Simulation summary

Calculations on I2SSr2 (P-3m1, No. 164) with DD-r2SCANH yield an onset energy of strong light absorption (abs. coeff. 10/μm) of 5.451 eV, a reflectance at 589 nm of 9.832 %, a refractive index at a wavelength of 589 nm of 1.914, an optical constant k at λ = 589 nm of 0.000, a refractive index at a wavelength of 193 nm of 2.297 and an optical constant k at λ = 193 nm of 0.547.

Calculations on CuNbO3 (R-3, No. 148) with HSE yield an onset energy of strong light absorption (abs. coeff. 10/μm) of 2.364 eV, a reflectance at 589 nm of 33.02 %, a refractive index at a wavelength of 589 nm of 3.702, an optical constant k at λ = 589 nm of 0.005, a refractive index at a wavelength of 193 nm of 2.517 and an optical constant k at λ = 193 nm of 1.341.

With GGA-PBEsol, we obtain for Ga4GeO14Si3 (R-3m, No. 166) an onset energy of strong light absorption (abs. coeff. 10/μm) of 3.885 eV, a reflectance at 589 nm of 14.41 %, a refractive index at a wavelength of 589 nm of 2.224, an optical constant k at λ = 589 nm of 0.000, a refractive index at a wavelength of 193 nm of 2.200 and an optical constant k at λ = 193 nm of 0.485.

Calculations on Mg3OSe2 (Immm, No. 71) with HSE yield an onset energy of strong light absorption (abs. coeff. 10/μm) of 4.672 eV, a reflectance at 589 nm of 16.30 %, a refractive index at a wavelength of 589 nm of 2.354, an optical constant k at λ = 589 nm of 0.000, a refractive index at a wavelength of 193 nm of 3.279 and an optical constant k at λ = 193 nm of 1.460.

Calculations on CdPb3Se4 (Amm2, No. 38) (at 2 GPa) with rev-vdW-DF2 yield an onset energy of strong light absorption (abs. coeff. 10/μm) of 1.372 eV, a reflectance at 589 nm of 51.42 %, a refractive index at a wavelength of 589 nm of 4.882, a refractive index at a wavelength of 193 nm of 1.010 and an optical constant k at λ = 193 nm of 1.778.

With HSE06+D3, we obtain for SiCl4 (I-43m) an onset energy of strong light absorption (abs. coeff. 10/μm) of 7.978 eV, a reflectance at 589 nm of 4.294 %, a refractive index at a wavelength of 589 nm of 1.523, an optical constant k at λ = 589 nm of 0.000, a refractive index at a wavelength of 193 nm of 1.706 and an optical constant k at λ = 193 nm of 0.000.

When Cu2ZnSnS4 (I-4) at ambient pressure is measured, the refractive index is 2.817 (at 590.4 nm, 300 K, spectroscopic ellipsometry). Calculations on Cu2ZnSnS4 (Pmn21) (at 12 GPa) with r²SCAN yield an onset energy of strong light absorption (abs. coeff. 10/μm) of 2.419 eV, a reflectance at 589 nm of 25.91 %, a refractive index at a wavelength of 589 nm of 3.034, an optical constant k at λ = 589 nm of 0.324, a refractive index at a wavelength of 193 nm of 2.655 and an optical constant k at λ = 193 nm of 1.709.

Experiment gives ZrSiO4 (zircon, I41/amd) at ambient pressure a refractive index of 1.9 (273 K, average for white light). With DD-r2SCANH, we obtain for reidite (zirconium silicate) (I4_1/a, No. 88) (at 12 GPa) an onset energy of strong light absorption (abs. coeff. 10/μm) of 7.260 eV, a reflectance at 589 nm of 9.796 %, a refractive index at a wavelength of 589 nm of 1.911, an optical constant k at λ = 589 nm of 0.000, a refractive index at a wavelength of 193 nm of 2.179 and an optical constant k at λ = 193 nm of 0.000.

Calculations on AgS3SnTl (Cmcm, No. 63) (-0.8% equibiaxial strain in (001)) with HSE yield an onset energy of strong light absorption (abs. coeff. 10/μm) of 2.183 eV, a reflectance at 589 nm of 34.64 %, a refractive index at a wavelength of 589 nm of 3.822, a refractive index at a wavelength of 193 nm of 1.584 and an optical constant k at λ = 193 nm of 1.960.

With revPBE0, we obtain for F3O3SeTl3 (R3, No. 146) (same cell size and shape as Tl3TeO3F3) an onset energy of strong light absorption (abs. coeff. 10/μm) of 4.306 eV, a reflectance at 589 nm of 9.656 %, a refractive index at a wavelength of 589 nm of 1.902, an optical constant k at λ = 589 nm of 0.000, a refractive index at a wavelength of 193 nm of 2.228 and an optical constant k at λ = 193 nm of 0.346.

Calculations on CsKO8BrCl (R3m) with r²SCAN yield an onset energy of strong light absorption (abs. coeff. 10/μm) of 5.684 eV, a reflectance at 589 nm of 6.168 %, a refractive index at a wavelength of 589 nm of 1.661, an optical constant k at λ = 589 nm of 0.000, a refractive index at a wavelength of 193 nm of 1.631 and an optical constant k at λ = 193 nm of 0.639.

With r²SCAN, we obtain for Ba3CdO4 (Amm2, No. 38) (same cell size and shape as Ba3PbO4) an onset energy of strong light absorption (abs. coeff. 10/μm) of 2.648 eV, a reflectance at 589 nm of 15.71 %, a refractive index at a wavelength of 589 nm of 2.282, an optical constant k at λ = 589 nm of 0.243, a refractive index at a wavelength of 193 nm of 2.080 and an optical constant k at λ = 193 nm of 0.794.